Computed values

vimsite (CaB2O2(OH)4), conduction electrons; HSE06+SOC; Seebeck coefficient at 900 K (doping 1e+18 per cm³): -560 μV/K; Seebeck coefficient at 900 K (doping 1e+19 per cm³): -363 μV/K; Seebeck coefficient at 900 K (doping 1e+20 per cm³): -178 μV/K
K2SnO2 (P212121), electrons; r2SCAN+SOC; Seebeck coefficient at 300 K (doping 1e+18 per cm³): -580 μV/K; Seebeck coefficient at 300 K (doping 1e+19 per cm³): -384 μV/K; Seebeck coefficient at 300 K (doping 1e+20 per cm³): -207 μV/K; Seebeck coefficient at 300 K (doping 1e+21 per cm³): -93 μV/K